r²SCAN on r²SCAN+rVV10 geometries run on hydroxylated wz-ZnO(0001) (5.6 μ-OH nm⁻²), N atom (in C4H13N2Si; bonded to 2 C and Si; one of 2 alike) of the adsorbed product of the step O-H* + SiH(NMe2)3 → O-SiH(NMe2)2* + HNMe2, adsorbed at a surface density of 0.92 × 10¹⁴ per cm² (remark: the slab has an unscreened polarization field; the product may have lower forms) finished: initial-state Bader charge of N (no core hole) = -1.53 e, Bader charge of N with the core hole (hole charge included) = -1.32 e, change in adsorbate Bader electron population from the ground state to the core-hole state (overestimates electron transfer) = 0.12, initial-state N 1s CLS range over like atoms (max − min) = 0.13 eV